Simulation summary

hexagonal WRu3 (P6_3/mmc, hexagonal) by r2SCAN => volume 14.1 Å³/atom
scheelite-type YAsO4 by Boltzmann equation in r²SCAN => share of the lattice thermal conductivity that is tunnelling between modes at 300 K by the Boltzmann equation in r2SCAN 2.48 %, ratio of the best direction's lattice thermal conductivity to the worst's at 300 K by the Boltzmann equation in r2SCAN 1.47, lattice thermal conductivity in r2SCAN at 300 K in the worst direction 8.85 W/(m K), mean width of the phonons, as a share of their frequency, at 300 K by the Boltzmann equation in r2SCAN 1.07 %, mean lattice thermal conductivity at 300 K by the Boltzmann equation in r2SCAN 11.60 W/(m K)
tetragonal Hg3BeS4 (I-42m, tetragonal), bands: hse06, direction: fastest, kelvin: 300, field: 100, length: 50, screening: 0.05 by ensemble Monte Carlo (on r²SCAN's valleys corrected by HSE06, with an input set by hand) (remark: with an input chosen by hand) => mean velocity of electrons over their first 50 nm at 100 kV/cm 3.31 10⁷ cm/s, electron mobility along the field by Monte Carlo 840 cm²/(V s)
monoclinic Sr2GeS4 (P2_1/m, monoclinic) by r2SCAN => volume 25.4 Å³/atom
TiV2O4 (Fd-3m), temperature: 300 by Boltzmann equation in the hybrid HSE06 (remark: without scattering by spins) => mean lattice thermal conductivity at 300 K by the Boltzmann equation in HSE06 29.17 W/(m K), lattice thermal conductivity in its worst direction at 300 K by the Boltzmann equation in HSE06 29.17 W/(m K), ratio of the best direction's lattice thermal conductivity to the worst's at 300 K by the Boltzmann equation in HSE06 1.00
tetragonal BeSnSb2 (I-42d, tetragonal) by r²SCAN+rVV10 => density 5.54 g/cm³, energy above competing phases -18 meV/atom, cohesive energy 3.26 eV/atom
ZnIn2GeN4 (I-42m), (102) surface by r2SCAN => ionization energy 5.25 eV
Zr5S7 (P-1) by r2SCAN => density 4.71 g/cm³, energy above competing phases 30 meV/atom, cohesive energy 5.93 eV/atom, states at Fermi level 0.19 per eV per atom
orthorhombic CdSnSe (Cmme, orthorhombic) by r²SCAN+rVV10 => ratio of the second-greatest to the greatest of the three principal plasma energies 0.99, share of sunlight that a flat surface absorbs 40 %, transmittance of daylight through a film 200 nm thick 0.00 %, plasmonic quality −ε1/ε2 at 555 nm 0.12, reflectance at 555 nm 63 %, contrast of the reflectance between polarisations at 555 nm 11 points
Mg3Pt5 (Cmmm) by r2SCAN => net magnetic moment 0.00 μB/atom
tetragonal Ba2Fe2As4O11 (I4/mcm, tetragonal) by r²SCAN+U => volume 16.1 Å³/atom
monoclinic RbZnPO4 (P2_1, monoclinic), (001) facet by r2SCAN => surface energy 0.60 J/m2
tetragonal Sm2InH2 (I4/mmm, tetragonal) by HSE06+D3 => volume 17.7 Å³/atom
Cu2BeGeS4 (I-4), temperature: 600, bands: hse06, carriers: holes, doping: 19 by phonons at Γ and the response to a field (r²SCAN) => static permittivity, as AMSET was given it 9.8, polar phonon's effective energy 48 meV
Sm2Fe4Co13 (R3m) by r2SCAN => width of the hyperbolic range of photon energy 0.00 eV, chroma C* 1, lightness L* 81, redness a* 0.00, yellowness b* -1, least plasma energy over polarisations 3.27 eV
defect chalcopyrite ZnAl2Se4 by HSE06 => complexity factor of the holes in HSE06 1.8, hole mass in HSE06, in the lightest direction 1.07 mₑ, hole mass in HSE06, in the heaviest direction 1.13 mₑ, least vertical distance from the holes' band to the next, near its edge, in HSE06 0.01 eV, assured complexity factor of the holes in HSE06 1.8, assured density-of-states mass of the holes in HSE06 1.65 mₑ